W2MoS4Se2 (Cm), sheet, 2 layers
functional: HSE06@PBE
remark: doubtful
ionization potential: 5.44 eV